At the HSE06 level, a Mn dopant on an In site (Mn_In) in bixbyite indium sesquioxide (In(C2) site, +1 charge state, 3 unpaired electrons) shows a Mn self-force constant along the softest principal axis of 19.7 eV/Å², an intermediate principal on-site spring constant k_mid of manganese of 21.3 eV/Å² and a maximum principal value of the onsite force-constant tensor Φ_ii of the manganese atom of 23.0 eV/Å².

At the B3LYP-D4/C-PCM with no outer waters level, [Rh(C3H4N2)(OH)(H2O)4]2+ in water (octahedral, singlet, ligand bound by 1 ring N, protonated at ring N; ligand, in any protonation state: imidazole) shows a length of the bond between Rh and the ring N of the ligand of 1.992 angstrom, a Rh–O_OH distance of 1.965 angstrom, a minimum Rh–O(H2O) bond distance of 2.055 angstrom and a longest Rh–O(H2O) bond of 2.134 angstrom.

According to DD-PBE0, interstitial molecular O2 in amorphous gallium zinc oxide (Ga:Zn = 2:1) (E_F at the CBM, relative to O2 gas) (remark: a learned potential made the glass; not checked against measurements, and a related check on crystals missed; without dispersion) has a standard deviation of the defect formation energy over void-adjacent sites (q = 0) of 0.36 eV, a standard deviation of the defect formation energy over void-adjacent sites (q = -1) of 0.32 eV and a standard deviation of the defect formation energy over void-adjacent sites (q = -2) of 0.49 eV.

According to r2SCAN, an In atom (bonded to 5 O; to 6 O without the defect; 2.39 Å from the defect) at an O vacancy (charge +2; the missing O was bonded to 1 In, 1 Ga and 1 Zn; nearest metals Ga at 1.8 Å, Zn at 2.1 Å, In at 2.4 Å, Zn at 3.3 Å and In at 3.4 Å) in a-In–Ga–Zn–O with cation ratio In:Ga:Zn = 5:1:3 (remark: such values missed their lab check, which had only other elements; a learned potential made the glass) has a ¹¹⁵In NQCC (C_Q) of 134 MHz and an asymmetry parameter η of the electric field gradient tensor of 0.31.

At the RPBE//r2SCAN+rVV10 level, the etch step CH3F(g) → CH3 (on 1 O) + F (on 1 Ti), with the surface's Ti-O parted (CH3F breaking its C-F bond) on pristine (001) facet of anatase TiO2 (1.28 nm² supercell) (remark: not checked against measurements; a higher saddle may lie on the way; the saddle covers only a later part of the step; the saddle covers only part of the step; the surface is metastable, as it has a lower form) shows a reverse activation energy of 3.01 eV.

At the RPBE//rev-vdW-DF2 level, the reaction Rh(EtCp)(cod)* + O* → Rh(EtCp)* + cyclo[CH(O)CH2CH2CHCHCH2CH2CH]* on Rh(111) precovered with 7.6 O per nm² (1.57 nm² cell, cod: 1,5-cyclooctadiene) (remark: includes a transfer of charge that depends on the cell, and is probably overstated; the layer has a lower arrangement that the search missed; the barrier may be too high, as the path starts above the reactants' lowest state; the layer rearranges into a higher form than its reference, and a lower one may exist; the search may have missed a lower arrangement of the layer; only an estimate, as no saddle converged) shows an activation barrier with respect to the separately adsorbed reactants of 2.91 eV.

At the ωB97X-D3(BJ) level, the gas-phase abstraction SiH(N(CH3)2)3 + CH3 → SiH(N(CH2)(CH3))(N(CH3)2)2 + CH4 shows a C–H internuclear separation for the new bond in the second-listed product of 1.10 angstrom, a Mayer's bond order for the new carbon-hydrogen bond in the second-listed product of 1.00 and a net charge on C in the second product from Hirshfeld population analysis of -0.17 e.

According to HSE06 ΔSCF on r2SCAN+rVV10 geometries, a surface In atom (bonded to 4 O; 1.2 Å below the adsorbate-free surface's top heavy atom) beside the adsorbed product of the step O-H* + O-ZnEt* → (O)2Zn* + C2H6 (earlier: ZnEt2 binds at O-H and loses Et as C2H6) on amorphous InGaZnO4 surface at a coverage of 6.9 OH per nm² (surface coverage 0.86 nm⁻²) (remark: its lab check passed, but had no case like this; one small patch, and a learned potential made the glass; the surface is metastable, as it has a lower form; the product may have lower forms) has a XPS chemical shift of In 3d5/2 from the substrate component of 0.73 eV.